Computed values

Cr3Si-type Nb3Os, reaction: uptake_H2 by the RPA on a reaction (on r2SCAN's orbitals) => RPA energy release (−ΔE) for the H2 uptake reaction 0.33 eV per molecule
Mn5Pd3 (Cmmm) by r²SCAN => rigidity modulus 65 GPa, Young's modulus (Y) 167 GPa
triclinic Sr4O2(SO4)S (P1, triclinic) by r²SCAN => formation energy -2.5 eV/atom
monoclinic In4C3PH11F12 (Cm, monoclinic) by HSE06 => computed direct gap Eg^dir 3.98 eV, bandgap calculated with spin–orbit coupling (SOC) 3.75 eV
Ca6Cu5PS7 (P63/mmc) by r²SCAN => crystal density 3.67 g/cc, ΔE vs. competing phases 33 meV/atom, energy of cohesion 4.52 eV/atom, DOS(EF) 0.02 per eV per atom
triclinic SiSe3 (P-1, triclinic) by r2SCAN+rVV10 => formation energy -0.4 eV/atom
cubic AgPb3Se3Br (Pm-3m, cubic), start: HSE06 by G₀W₀@HSE06 with spin-orbit coupling => classification margin from one-shot GW 0.11 eV, E_inv (G0W0, negative for inverted bands) -0.68 eV, lasting inversion energy from one-shot GW 0.00 eV
triclinic Y3CuO5 (P1, triclinic) by r²SCAN => net spin moment 0.0 μB/atom
Cu8In6RhSnO16 (P-1) by r²SCAN (remark: the magnetic order is undecided) => net spin moment 0.0 μB/atom
orthorhombic Mn5SiO12 (Cmmm, orthorhombic), (0 1 0) face by r2SCAN+U => work function 7.5 eV
Li2HgSiTe4 (I-4) by r2SCAN+rVV10 => crystal density 5.13 g/cc, ΔE vs. competing phases 9 meV/atom, energy of cohesion 2.87 eV/atom
orthorhombic Cs2AgSb (Cmcm, orthorhombic) by HSE06 => computed band gap Eg 1.8 eV